{"compound": "ScHf3Ge4", "space_group": "No. 6", "method": "DFT (r2SCAN)", "elastic constant (C11) [GPa]": 249, "elastic constant (C12) [GPa]": 65.4, "elastic constant (C13) [GPa]": 78.4, "elastic constant (C22) [GPa]": 193, "elastic constant (C23) [GPa]": 103, "elastic constant (C33) [GPa]": 194}
{"compound": "CoC4N6", "space_group": "Pnnm", "method": "DFT (r2SCAN)", "elastic constant (C44) [GPa]": 19.5, "elastic constant (C55) [GPa]": 4.0, "elastic constant (C66) [GPa]": 20.0}
{"compound": "Sc3Cu2Ag3", "space_group": "P-62m", "method": "DFT (r2SCAN)", "elastic constant (C11) [GPa]": 155, "elastic constant (C12) [GPa]": 69.6, "elastic constant (C13) [GPa]": 70.6, "elastic constant (C33) [GPa]": 107, "elastic constant (C44) [GPa]": 37.3}
{"compound": "Fe2CrSe4", "space_group": "No. 2", "method": "DFT (r2SCAN)", "elastic constant (C11) [GPa]": 86.9, "elastic constant (C12) [GPa]": 37.7, "elastic constant (C13) [GPa]": 38.8, "elastic constant (C22) [GPa]": 120, "elastic constant (C23) [GPa]": 41.2, "elastic constant (C33) [GPa]": 106}
{"compound": "Ba7BiSe5", "space_group": "No. 63", "method": "r2SCAN+rVV10", "elastic constant (C11) [GPa]": 61.8, "elastic constant (C12) [GPa]": 26.4, "elastic constant (C13) [GPa]": 19.2, "elastic constant (C22) [GPa]": 49.4, "elastic constant (C23) [GPa]": 23.2, "elastic constant (C33) [GPa]": 54.8}
{"compound": "Y4Co3Ge8", "space_group": "Pmm2", "method": "DFT (r2SCAN)", "elastic constant (C11) [GPa]": 181, "elastic constant (C12) [GPa]": 56.7, "elastic constant (C13) [GPa]": 78.4, "elastic constant (C22) [GPa]": 172, "elastic constant (C23) [GPa]": 68.2, "elastic constant (C33) [GPa]": 154}
{"compound": "Ir3Si5", "space_group": "P21/c", "method": "DFT (r2SCAN)", "elastic constant (C44) [GPa]": 129, "elastic constant (C55) [GPa]": 119, "elastic constant (C66) [GPa]": 99.8, "elastic constant (C15) [GPa]": -21.8, "elastic constant (C25) [GPa]": -11.9, "elastic constant (C35) [GPa]": 2.7}
{"compound": "Sr2TiPd3Sb4", "space_group": "No. 115", "method": "DFT (r2SCAN)", "elastic constant (C11) [GPa]": 114, "elastic constant (C12) [GPa]": 51.8, "elastic constant (C13) [GPa]": 68.0, "elastic constant (C33) [GPa]": 116, "elastic constant (C44) [GPa]": 27.0, "elastic constant (C66) [GPa]": 30.5}
{"compound": "Bi2S3", "space_group": "No. 12", "method": "r2SCAN+rVV10", "elastic constant (C44) [GPa]": 12.1, "elastic constant (C55) [GPa]": 17.3, "elastic constant (C66) [GPa]": 23.1, "elastic constant (C15) [GPa]": 5.3, "elastic constant (C25) [GPa]": -2.4, "elastic constant (C35) [GPa]": -5.8}
{"compound": "Sc2TiNiCu2Al3", "space_group": "No. 38", "method": "DFT (r2SCAN)", "elastic constant (C11) [GPa]": 122, "elastic constant (C12) [GPa]": 111, "elastic constant (C13) [GPa]": 106, "elastic constant (C22) [GPa]": 192, "elastic constant (C23) [GPa]": 57.1, "elastic constant (C33) [GPa]": 208}
{"compound": "AuGeSiP3", "space_group": "No. 8", "method": "DFT (r2SCAN)", "elastic constant (C11) [GPa]": 185, "elastic constant (C12) [GPa]": 48.9, "elastic constant (C13) [GPa]": 55.0, "elastic constant (C22) [GPa]": 144, "elastic constant (C23) [GPa]": 74.5, "elastic constant (C33) [GPa]": 158}
{"compound": "BaLuFe4O7", "space_group": "No. 4", "method": "r2SCAN+U", "elastic constant (C44) [GPa]": 47.3, "elastic constant (C55) [GPa]": 32.7, "elastic constant (C66) [GPa]": 48.8, "elastic constant (C15) [GPa]": -6.6, "elastic constant (C25) [GPa]": -1.4, "elastic constant (C35) [GPa]": 2.4}
{"compound": "Y5IrTe4", "space_group": "No. 139", "method": "r2SCAN+rVV10", "elastic constant (C11) [GPa]": 105, "elastic constant (C12) [GPa]": 61.4, "elastic constant (C13) [GPa]": 36.0, "elastic constant (C33) [GPa]": 111, "elastic constant (C44) [GPa]": 29.2, "elastic constant (C66) [GPa]": 77.6}
{"compound": "IrCl4F6", "space_group": "No. 14", "method": "r2SCAN+rVV10", "elastic constant (C11) [GPa]": 24.6, "elastic constant (C12) [GPa]": 7.9, "elastic constant (C13) [GPa]": 10.5, "elastic constant (C22) [GPa]": 19.7, "elastic constant (C23) [GPa]": 4.9, "elastic constant (C33) [GPa]": 25.0}
{"compound": "Ca2CuGa3", "space_group": "No. 8", "method": "DFT (r2SCAN)", "elastic constant (C11) [GPa]": 99.2, "elastic constant (C12) [GPa]": 39.0, "elastic constant (C13) [GPa]": 27.2, "elastic constant (C22) [GPa]": 123, "elastic constant (C23) [GPa]": 39.6, "elastic constant (C33) [GPa]": 108}
{"compound": "BaAg2CuV2O8", "space_group": "No. 2", "method": "DFT (r2SCAN)", "elastic constant (C45) [GPa]": 1.0, "elastic constant (C46) [GPa]": 2.4, "elastic constant (C56) [GPa]": 5.0}
{"compound": "Yb2FeC4", "space_group": "No. 72", "method": "DFT (r2SCAN)", "elastic constant (C11) [GPa]": 236, "elastic constant (C12) [GPa]": 81.6, "elastic constant (C13) [GPa]": 33.0, "elastic constant (C22) [GPa]": 156, "elastic constant (C23) [GPa]": 32.6, "elastic constant (C33) [GPa]": 270}
{"compound": "Ti8C4N3", "space_group": "C2/m", "method": "DFT (r2SCAN)", "elastic constant (C46) [GPa]": 0.4}
{"compound": "KMnPO4", "space_group": "No. 2", "method": "r2SCAN+U", "elastic constant (C44) [GPa]": 15.2, "elastic constant (C55) [GPa]": 21.1, "elastic constant (C66) [GPa]": 18.6, "elastic constant (C14) [GPa]": 3.9, "elastic constant (C15) [GPa]": 2.2, "elastic constant (C16) [GPa]": -4.8}
{"compound": "In2TeO6", "space_group": "Pnnm", "method": "DFT (r2SCAN)", "elastic constant (C11) [GPa]": 114, "elastic constant (C12) [GPa]": 76.8, "elastic constant (C13) [GPa]": 107, "elastic constant (C22) [GPa]": 272, "elastic constant (C23) [GPa]": 105, "elastic constant (C33) [GPa]": 237}
{"compound": "SrMg10Ag2", "space_group": "No. 69", "method": "DFT (r2SCAN)", "elastic constant (C11) [GPa]": 71.7, "elastic constant (C12) [GPa]": 27.7, "elastic constant (C13) [GPa]": 27.0, "elastic constant (C22) [GPa]": 58.9, "elastic constant (C23) [GPa]": 35.0, "elastic constant (C33) [GPa]": 65.5}
{"compound": "CaLaY2Te4", "space_group": "No. 10", "method": "r2SCAN+rVV10", "elastic constant (C44) [GPa]": 50.6, "elastic constant (C55) [GPa]": 49.5, "elastic constant (C66) [GPa]": 33.1, "elastic constant (C15) [GPa]": -23.2, "elastic constant (C25) [GPa]": 25.1, "elastic constant (C35) [GPa]": 0.2}
{"compound": "Ba4Sr3Ca4", "space_group": "No. 12", "method": "DFT (r2SCAN)", "elastic constant (C44) [GPa]": 7.5, "elastic constant (C55) [GPa]": 5.5, "elastic constant (C66) [GPa]": 10.2, "elastic constant (C15) [GPa]": -4.8, "elastic constant (C25) [GPa]": 4.6, "elastic constant (C35) [GPa]": -0.6}
{"compound": "C6H9N3S3", "space_group": "No. 176", "method": "r2SCAN+rVV10", "elastic constant (C11) [GPa]": 41.0, "elastic constant (C12) [GPa]": 8.6, "elastic constant (C13) [GPa]": 2.4, "elastic constant (C33) [GPa]": 22.8, "elastic constant (C44) [GPa]": 0.2}